Calculated properties

Q: What does r²SCAN give for a free-standing 1.21 nm thick (110) film of NiAl (Pm-3m) (6 atomic layers, with 8.6 H atoms/nm² adsorbed in an ordered layer on the top face)?
A: The Fermi-level DOS normalized per conductor atom is 0.385 states/(eV atom).

Q: What does r2SCAN on PBEsol geometries give for titanium atoms randomly occupying aluminum lattice sites in tetragonal TiAl3 (I4/mmm, tetragonal) (D022 structure, 6.2 per 100 lattice sites, or 8% of the Al sites)?
A: The DOS at EF is 0.53 states/(eV atom).

Q: What does PBEsol + non-self-consistent spin-orbit coupling on rescaled r2SCAN geometries give for a freestanding 0.64-nm-diameter nanowire oriented along the [100] direction of orthorhombic PtSi (Pnma, orthorhombic) (12 atoms per repeat, as Pt6Si6) (remark: partly reconstructed from the ideal cut)?
A: The electronic DOS per atom at the Fermi energy (smearing applied, Fermi energy in the bandgap) is 0.0154 states/(eV atom).

Q: What does RPBE on rescaled r2SCAN geometries give for a freestanding 0.98-nm-diameter nanowire oriented along the [111] direction of cubic CoSi (P213, cubic) (54 atoms per repeat, as Co27Si27) (remark: partly reconstructed from the ideal cut)?
A: The DOS at EF is 0.523 states/(eV atom).

Task: estimate the r2SCAN on PBEsol geometries result for Ta30Ti45N25 in amorphous form (melt-quenched) (remark: one sample is partly crystalline; a learned potential made the glass).
Answer: DOS at EF 0.65 states/(eV atom)

Task: estimate the PBEsol on rescaled r2SCAN geometries result for a free-standing 3.11 nm thick (111) film of NiSi2 (Fm-3m) (30 atomic layers, both faces Si-terminated and cut 0.78 Å above the next Ni layer).
Answer: DOS at EF 0.289 states/(eV atom)

Task: estimate the r²SCAN result for a freestanding 1.17 nm thick membrane with (010) surface orientation, made of orthorhombic NiSi (Pnma, orthorhombic) (7 atomic layers, with 3.5 H atoms/nm² adsorbed in an ordered layer on the top face).
Answer: Fermi-level DOS normalized per conductor atom 0.306 states/(eV atom)

Task: estimate the RPBE on rescaled r2SCAN geometries result for a freestanding 0.42 nm thick membrane with (101) surface orientation, made of orthorhombic IrSi (Pnma, orthorhombic) (6 atomic layers, both faces Ir-terminated and cut 0.21 Å above the next Si layer) (remark: partly reconstructed from the ideal cut).
Answer: DOS at EF 0.487 states/(eV atom)

Task: estimate the r2SCAN on rescaled PBEsol geometries result for a freestanding 1.81 nm thick membrane with (111) surface orientation, made of cubic Pt (Fm-3m, cubic) (8 atomic layers).
Answer: DOS at EF 2.06 states/(eV atom)

Task: estimate the PBEsol + non-self-consistent spin-orbit coupling on rescaled r2SCAN geometries result for a freestanding 1.09-nm-diameter nanowire oriented along the [110] direction of cubic Ta (Im-3m, cubic) (24 atoms per repeat) (remark: functionals differ widely on its moments).
Answer: DOS at EF 1.13 states/(eV atom)

Q: What does LDA on PBEsol geometries give for randomly placed Si vacancies in LuSi (Cmcm) (6.2 per 100 lattice sites, or 12% of the Si sites)?
A: The DOS at EF is 0.61 states/(eV atom).

Task: estimate the PBEsol on rescaled r2SCAN geometries result for a freestanding 0.78-nm-diameter nanowire oriented along the [001] direction of tetragonal AlTi (P4/mmm, tetragonal) (indices of the four-atom cell, 12 atoms per repeat, as Al6Ti6).
Answer: DOS at EF 0.704 states/(eV atom)

Task: estimate the PBEsol on rescaled r2SCAN geometries result for a freestanding 0.71 nm thick membrane with (100) surface orientation, made of cubic CoSi2 (Fm-3m, cubic) (5 atomic layers, both faces Si-terminated, with 7.1 Cl atoms/nm² adsorbed in an ordered layer on the top face).
Answer: Fermi-level DOS normalized per conductor atom 0.413 states/(eV atom)

Task: estimate the r²SCAN result for a freestanding 0.46-nm-diameter nanowire oriented along the [111] direction of cubic ScAl3 (Pm-3m, cubic) (7 atoms per repeat, as Al5Sc2) (remark: partly reconstructed from the ideal cut; magnetic here, unlike the bulk, perhaps spuriously; its moments gain little, and may vanish with more k-points; a lower magnetic state may have been missed).
Answer: DOS at EF 0.636 states/(eV atom)

Q: What does RPBE on rescaled r2SCAN geometries give for a freestanding 1.02-nm-diameter nanowire oriented along the [110] direction of cubic Cu (Fm-3m, cubic) (18 atoms per repeat)?
A: The DOS at EF is 0.305 states/(eV atom).

Task: estimate the LDA on PBEsol geometries result for aluminum atoms randomly occupying titanium lattice sites in hexagonal AlTi3 (P63/mmc, hexagonal) (6.2 per 100 lattice sites, or 8% of the Ti sites).
Answer: DOS at EF 0.75 states/(eV atom)